low-density amorphous InGaZnO4 (5.24 g/cm³), In atom (bonded to 5 O; 3.75 Å from the defect) at an O vacancy (charge 0; the missing O was bonded to 1 Ga and 3 Zn; nearest metals Ga at 1.6 Å, Zn at 1.7 Å, Zn at 2.5 Å, Zn at 2.6 Å and Zn at 3.7 Å); DFT (r2SCAN) (remark: such values missed their lab check, which had only other elements; a learned potential made the glass); ¹¹⁵In nuclear quadrupole coupling constant (C_Q) 188 MHz; asymmetry parameter of the nuclear quadrupole interaction 0.41